compound  symmetry  case  method  remark  result
formation of Al(CH3)2* and CH3* from Al(CH3)3* on the (321) facet of Mo already carrying 7.2 CH3* per nm²  -  in-plane cell area 1.11 nm²  harmonic transition-state theory on RPBE//rev-vdW-DF2  it may split as it lands; the saddle has no imaginary mode on a rigid slab; the layer rearranges into a higher form than its reference, and a lower one may exist; the search may have missed a lower arrangement of the layer; may be too fast, as any rise to the separated fragments isn't counted; the reactant is unbound in this method, so this means little  log10 of the rate constant of the forward reaction in s⁻¹ at 200 °C -11.8; log10 of the rate constant of the forward reaction in s⁻¹ at 300 °C -8.1; log10 of the rate constant of the forward reaction in s⁻¹ at 400 °C -5.5
wurtzite GaN  P63mc  Ir on Ga's site, charge +1, spin 1/2, about Cs symmetry, nucleus: Ga with 4 N at 1.94 to 1.99 Å, 3.25 Å from the atom with the most spin, mean of 2 alike  r2SCAN on HSE06 geometries  the isotropic part lacks core polarization; in a test radical the isotropic part was over 25% off the all-electron value  isotropic hyperfine parameter a(⁶⁹Ga) 52.0 MHz; dipolar hyperfine coupling T(⁶⁹Ga) (A∥ = A_iso + 2T) 3.25 MHz
a-InZnO (In:Zn = 1:1)  -  O atom (neighbours Zn at 1.98 Å (which has 4 O), Zn at 2.00 Å (4 O), In at 2.10 Å (4 O), In at 2.39 Å (6 O)), sample 6, generated by quenching, no defect introduced, smeared by 1 eV, energy axis anchored to the peak position measured for ZnO  LAK with a full core hole on r2SCAN geometries  such values missed their lab check; a learned potential made the glass  oxygen K-edge XAS onset (0.25 Mb cross-section threshold) 531.64 eV; O K-edge XAS centroid (528–548 eV) 538.44 eV; energy position of peak 1 of 3 in the O K-edge X-ray absorption near-edge structure 533.7 eV; energy of the 2nd of 3 peaks in the O K-edge XANES 538.3 eV; photon energy at the 3rd of 3 O K-edge absorption maxima 547.0 eV
oxygen vacancy (V_O) in the vicinity of the SiO2/Si(001) interface  -  0.1 Å into the Si from interface 1, total charge +1, reaction: Si-H-Si → Si-Si + H on a nearby anion  r2SCAN  one path at one site in one model; the products have a lower arrangement; not checked against measurements  energy difference between final and initial states, E_f − Ei 0.76 eV
amorphous mixed oxide of indium, gallium and zinc in the atomic proportions 5:1:3  -  O atom (bonded to 2 In and 2 Zn; 3.07 Å from the defect) at an O vacancy holding one H (charge +1; as H on metal; the missing O was bonded to 3 In and 1 Zn; nearest metals Zn at 1.9 Å, In at 2.1 Å, In at 2.2 Å, In at 2.8 Å and Zn at 3.0 Å)  LAK on r2SCAN geometries  such values missed their lab check; a learned potential made the glass  ¹⁷O C_Q 1.74 MHz
cuprite Cu2O  -  magnesium-on-copper substitution, total spin moment of 1 μB in the 0 charge state and 0 μB in the -1 charge state, with a metastable structure in the 0 charge state  HISS + one-dimensional multiphonon theory with HSE06 coupling  from an extrapolated curve; such values missed their lab check badly, and real capture can be far faster  σn (direct multiphonon, 300 K, q = 0) 2.8e-16 cm²
gaseous Ti(NH3)  -  name: amminetitanium  binary-encounter-Bethe (BEB) theory on G0W0 levels//ωB97X-D3(BJ)  not checked against measurements  Maxwellian-averaged ionization rate coefficient at an electron temperature of 2 eV 5.3e-15 m³/s; Maxwellian-averaged ionization rate coefficient at an electron temperature of 3 eV 1.7e-14 m³/s; Maxwellian-averaged ionization rate coefficient at an electron temperature of 5 eV 5e-14 m³/s; Maxwellian-averaged ionization rate coefficient at an electron temperature of 10 eV 1.3e-13 m³/s
cubic C  Fd-3m  substitutional scandium, spin magnetic moments of 1 and 0 μB in charge states 0 and -1, respectively  HISS  such barriers missed their lab check, and real ones can be far lower  Marcus hole-capture barrier, q = -1 2.33 eV
Si3N4(0001) (β phase, NH2: 6.0 nm⁻², NH: 6.0 nm⁻²)  -  C atom (in C5H4F3O2, which has no bond to the surface; bonded to 3 F and C) of reacted trifluoroacetylacetone (enol) (split into C5H4F3O2 (with no bond to the surface) and H (on N)), surface coverage 0.67 nm⁻²  r2SCAN on r2SCAN+rVV10 geometries  other products may be lower  Bader charge on C in the ground state 1.78 e
HfO2-covered Si(001)  -  Si atom (bonded to 1 O at 1.64 Å and 3 Si at 2.33 to 2.42 Å; bonded to the added O; 0.7 Å into the Si from the interface) at a Si dangling bond (backed by three Si) with added OH (charge 0; 0.5 Å into the amorphous HfO2 from the interface) in a stack  HSE06  one small model of the interface  silicon partial atomic charge (IAO scheme, ground state) 0.54 e
Pca2₁ Hf0.5Zr0.5O2 with 12.5% Ti on the cation sites  -  (001) thin film, 0% epitaxial strain, one Hf14Zr14Ti4O64 SQS supercell, lowest unconstrained path found for ferroelectric switching of 32 f.u.  PBEsol  not checked against measurements  ferroelectric switching barrier 33.1 meV per formula unit
gas-phase dissociative electron attachment e⁻ + Mg(EtCp)(NH2) → Mg(NH2) + EtCp⁻  -  -  r2SCAN-D4//ωB97X-D3(BJ)  not checked against measurements  thermochemical onset at 0 K 1.73 eV
Si-N cleavage by F⁻(aq) + NH4⁺(aq) in Si(NH2)(OH)2-NH2 (SiN cluster model)  -  3 more waters included explicitly, 1 mol dm⁻³ etchant with its components already associated, proceeds associatively  ωB97M-V/C-PCM//B3LYP-D4  this method missed its lab check; ωB97M-V's Si-N barriers are far below those from measured etch rates  Gibbs free energy barrier at 25 °C (largest rise from the reactants or any preceding minimum) 47.2 kJ/mol; common logarithm of the transition-state theory (TST) rate per bond per second with 1 molar pre-associated etchant at 25 °C 4.5
InP  -  sodium-on-indium substitution, spin magnetic moments of 1 and 0 μB in charge states -1 and -2, respectively  HISS  such barriers missed their lab check, and real ones can be far lower  classical activation energy for electron capture at charge -1, from the CC diagram 0.42 eV
amorphous Ga-Zn oxide (Ga:Zn = 1:1)  -  Ga atom (bonded to 5 O at 1.88 to 2.08 Å), defect-free, quenched sample 6  r2SCAN  such values missed their lab check; a learned potential made the glass  ⁷¹Ga NMR quadrupolar coupling parameter C_Q -12.9 MHz; asymmetry ηQ of the quadrupole coupling tensor 0.66
monoclinic ZrO2  P21/c  C on O's site next to N on O's site, charge +2, spin 1/2, on the O site with 3 Zr at a mean 2.09 Å and the O site with 3 Zr at a mean 2.09 Å, about C1 symmetry, nucleus: Zr with 6 O at 2.04 to 2.29 Å and 1 C at 2.41 Å, 2.41 Å from the atom with the most spin  PBEsol on HSE06 geometries  hardly checked against measurements for such a metal; much of the isotropic part may be the PAW potential's error; the isotropic part is numerically unsure by about 3 MHz; the orbital term is left out, and may be large; the isotropic part lacks core polarization  isotropic ⁹¹Zr HFCC -17.9 MHz